Q: What does HSE06 give for HfTaN2 (10-10) (No. 164) (10.3 Å film) (remark: doubtful: it includes the strain energy of another functional's geometry)?
A: The E_surf is -0.07 J/m2.

Q: What does WC give for the (100) surface of Ca2GeP2 (Cmc21) (7.6 Å film) (remark: doubtful: it includes the strain energy of another functional's geometry)?
A: The E_surf is 0.84 J/m2.

Q: What does HSE06 give for Sc2AuAl3 (10-10) (No. 194) (13.9 Å film) (remark: doubtful: it includes the strain energy of another functional's geometry)?
A: The E_surf is 1.34 J/m2.

Task: estimate the EAM (force field) result for CoNi4Cu5 (1 0 0) (No. 12) (12.4 Å film).
Answer: E_surf 1.86 J/m2

Task: estimate the HSE06 result for BaSrCu2Si2 (11-20) (No. 164) (6.1 Å film) (remark: doubtful: it includes the strain energy of another functional's geometry).
Answer: E_surf 0.83 J/m2

Q: What does HSE06 give for the (100) surface of IrB (P4/nmm) (12.8 Å film) (remark: doubtful: it includes the strain energy of another functional's geometry)?
A: The E_surf is 2.56 J/m2.

Task: estimate the PBEsol+D3(BJ) result for CdZn4S2Te3 (11-20) (No. 160) (6.2 Å film) (remark: doubtful: it includes the strain energy of another functional's geometry).
Answer: E_surf 0.63 J/m2

Q: What does HISS give for Pd4Au3Sn2 (0 1 0) (No. 12) (6.2 Å film) (remark: doubtful: it includes the strain energy of another functional's geometry)?
A: The E_surf is 1.13 J/m2.

Task: estimate the HSE06 result for the (101) surface of BaMgAu (P4/nmm) (11.9 Å film) (remark: doubtful: it includes the strain energy of another functional's geometry).
Answer: E_surf 0.61 J/m2

Q: What does r2SCAN give for Ca2MgPAs (1 0 0) (No. 36) (8.4 Å film)?
A: The E_surf is 1.09 J/m2.

Task: estimate the PBEsol result for MnNi5Zn6 (0 0 1) (No. 71) (11.3 Å film).
Answer: E_surf 1.87 J/m2

Q: What does PBEsol give for BaLaPd2P2 (11-20) (No. 164) (6.3 Å film)?
A: The E_surf is 1.21 J/m2.

Task: estimate the r2SCAN result for the (110) surface of La2AsTe (P4/mmm) (6.3 Å film).
Answer: E_surf 0.52 J/m2

Task: estimate the r2SCAN result for cation-ordered orthorhombic ZnTiN2 (0 1 0) (13.0 Å film).
Answer: E_surf 1.80 J/m2

Task: estimate the HSE06 result for BeSiSb2 (1 1 0) (No. 122) (8.2 Å film) (remark: doubtful: it includes the strain energy of another functional's geometry).
Answer: E_surf 0.83 J/m2

Task: estimate the HSE06 result for FeSi2 (1 1 0) (No. 123) (7.6 Å film) (remark: doubtful: it includes the strain energy of another functional's geometry).
Answer: E_surf 2.17 J/m2

Q: What does PBEsol+U give for the (110) surface of Fe2HfF8 (I-42m) (3.5 Å film) (remark: doubtful: it includes the strain energy of another functional's geometry)?
A: The E_surf is 0.91 J/m2.

Task: estimate the r2SCAN result for TlF3 (1 0 0) (No. 62) (8.8 Å film).
Answer: E_surf 0.90 J/m2

Q: What does PBEsol give for RuIrCu (1 0 0) (No. 129) (10.7 Å film)?
A: The E_surf is 2.95 J/m2.

Q: What does r2SCAN give for CaLa4N4 (0 0 1) (No. 87) (10.5 Å film)?
A: The E_surf is 0.48 J/m2.

Q: What does PBEsol give for the (100) surface of WFe2Ni (I-4m2) (3.6 Å film)?
A: The E_surf is 3.30 J/m2.

Q: What does r2SCAN+rVV10 give for BaNiGa2 (0 0 1) (No. 63) (7.1 Å film) (remark: doubtful: it includes the strain energy of another functional's geometry)?
A: The E_surf is 1.03 J/m2.

Q: What does PBEsol give for Co2SnGe (0 0 1) (No. 14) (13.4 Å film)?
A: The E_surf is 2.19 J/m2.

Q: What does LDA give for Zr4Co (1 1 0) (No. 72) (10.9 Å film) (remark: doubtful: it includes the strain energy of another functional's geometry)?
A: The E_surf is 1.49 J/m2.